crystal, method, result
Hg₀.₁₈₇₅Cd₀.₈₁₂₅S/ZnTe (substrate: ZnTe(001)), HSE06+SOC, E_c(ZnTe) - E_c(Hg₀.₁₈₇₅Cd₀.₈₁₂₅S) 1.428 eV; E_v(Hg₀.₁₈₇₅Cd₀.₈₁₂₅S) - E_v(ZnTe) -0.970 eV; computed E_g(Hg₀.₁₈₇₅Cd₀.₈₁₂₅S) 1.531 eV; computed E_g(ZnTe) 1.989 eV
AlAs₀.₅P₀.₅/Al₀.₇₅Ga₀.₂₅As (substrate: GaAs(001)), HSE06+SOC, E_c(Al₀.₇₅Ga₀.₂₅As) - E_c(AlAs₀.₅P₀.₅) 0.367 eV; E_v(AlAs₀.₅P₀.₅) - E_v(Al₀.₇₅Ga₀.₂₅As) -0.328 eV; computed E_g(AlAs₀.₅P₀.₅) 1.923 eV; computed E_g(Al₀.₇₅Ga₀.₂₅As) 1.961 eV